Calculated properties

With r2SCAN shifted to the HSE06 gap, we obtain for orthorhombic B3CsEuH12 (space group P2_12_12) a RI at 589 nm (along a) of 1.66, an index of refraction along b at a wavelength of 589 nm of 1.67 and a refractive index n_c at 589 nm of 1.66.

With r2SCAN, we obtain for monoclinic O12P4SnZn (space group C2/c) an electron effective mass m* along a direction tilted 2° from the reciprocal axis a* of 1.2 m_e, an effective mass of electrons at an angle of 2° to the crystallographic c axis of 2.3 m_e and a b-axis electron effective mass of 2.6 m_e.

With r2SCAN, we obtain for CsRhMo2O8 (space group P-3m1) an energy above the convex hull of 11 meV/atom, a cohesive energy E_c of 5.26 eV per atom and a crystal density of 4.06 g/cc.

With r2SCAN+U, we obtain for orthorhombic CeEuAl3O7 (cerium europium aluminum oxide) (space group Cmm2) a V_zz(Eu) of -15.9 ×10²¹ V/m², an EFG asymmetry (Eu) of 0.07, a magnitude of the Eu quadrupole coupling constant of 348 MHz and a highest-frequency Eu NQR line of 104 MHz.